Computed values

Within revPBE, FeMnNi2 [Pmmm] (on the lattice of MnFePt2) is found to have a net magnetization of 0.0 μB/atom. Sr4RhMnO8 [P4/mmm] was studied in PBE+U, where its net magnetization equals 0.3 μB/atom. Al4CuMgO8 [F-43m] was studied in PW91, where its net magnetization equals 0.1 μB/atom. Within LDA, CuInO6Sn2 [Pmm2] is found to have a net magnetization of 0.0 μB/atom. Mn3NPt [P-4m2] was studied in PBEsol, where its net magnetization equals 0.0 μB/atom. Mn2Co3Ni3 [Pmm2] (+6.75% shear strain between [100] and [001]) was studied in r2SCAN, where its net magnetization equals 1.7 μB/atom. B6Co21Sb2 [Fm-3m] was studied in PBE, where its net magnetization equals 0.6 μB/atom. Ni6Pd [R-3] (+0.75% shear strain between [1-100] and [0001]) was studied in PBE, where its net magnetization equals 0.6 μB/atom. Within r2SCAN, Ba2Ni3F10 [C2/m] is found to have a net magnetization of 0.0 μB/atom. Within LDA, CoPd [R-3m] is found to have a net magnetization of 1.1 μB/atom. When CoPd (Fm-3m) is measured, the saturation moment per atom is 1.16 μB (extrapolated to 0 K and infinite field, magnetic induction). Within PBE, Ba2MnOs4Si4 [Cmcm] is found to have a net magnetization of 0.4 μB/atom. CsGaO6Re2 [P4/mmm] (-3% biaxial strain in the (001) plane) was studied in PBE, where its net magnetization equals 0.1 μB/atom.